First-principles data

a free-standing (-201) film of 6 cation layers cut from β (C2/m) Ga2O3, indexed on a 12.2 × 3.0 × 5.8 Å cell, 2×1 cell, with 4 H2O taken up on each face per 45 Å² cell by r²SCAN+rVV10 (remark: not checked against measurements) => separation of cation layers 1 and 2 (layer 1 outermost, mean of the two faces) 1.869 Å, separation of cation layers 2 and 3 (layer 1 outermost, mean of the two faces) 2.832 Å, separation of cation layers 3 and 4 (layer 1 outermost, mean of the two faces) 1.844 Å
polar Pca2₁ phase of Hf₀.₅Zr₀.₅O₂ with 6.25 cat.% Y and compensating vacancies on 1.56% of O sites, (111) film at -3% biaxial strain, one quasi-random Hf15Zr15Y2O63 cell, uniform polarization reversal with oxygen crossing the cation planes, through Pbcm by r²SCAN+rVV10 (remark: not checked against measurements) => polarisation switching barrier 122.7 meV per formula unit, energy of the switched state referenced to the as-built state, dopants staying on the same sites 12.0 meV per formula unit, spontaneous polarization P_s (half the switched charge along c) 65.4 μC cm⁻², spontaneous polarisation normal to the film surface, P_s,⊥ 39.5 μC cm⁻²